Simulation summary

According to PBEsol, Sn6CuLa2 in No. 38 (+2% (001) biaxial strain) has a density of states within about 0.2 eV of the Fermi energy of 0.296 states/eV per atom, a strain-induced change in total energy of 7.961 meV/atom and an average in-plane stress (tensile positive) of 2.385 GPa.

At the HSE06 level, ordered Hf0.5Zr0.5N in No. 187 shows a density of states within about 0.2 eV of the Fermi energy of 0.215 states/eV per atom.

At the LDA level, FeV2 in No. 164 shows a density of states within about 0.2 eV of the Fermi energy of 1.034 states/eV per atom and a mean carrier speed at the Fermi energy of 2.990 10⁵ m/s.

At the LDA level, A15 Cr3Ge (ε_[111] = -0.5%, uniaxial) shows a density of states within about 0.2 eV of the Fermi energy of 0.749 states/eV per atom.

According to r2SCAN+D3(BJ), copper germanium sulphide (Cu2GeS3) in No. 44 (+1.5% (001) biaxial strain) has a density of states within about 0.2 eV of the Fermi energy of 0.073 states/eV per atom.

According to r2SCAN, Ga2Mn2Sc2C in No. 12 (-1.6% (001) biaxial strain) has a density of states within about 0.2 eV of the Fermi energy of 0.498 states/eV per atom, a strain-induced change in total energy of 6.781 meV/atom and an average in-plane stress (tensile positive) of -4.751 GPa.

At the BEEF-vdW level, Fe4CoPt3 in P4/mmm shows a density of states within about 0.2 eV of the Fermi energy of 0.767 states/eV per atom, a degree of spin polarisation around EF of -55.46 % and a largest atomic spin magnetic moment of 2.904 μ_B.

According to MS-B86bl, AuNb2C in No. 194 has a density of states within about 0.2 eV of the Fermi energy of 0.520 states/eV per atom.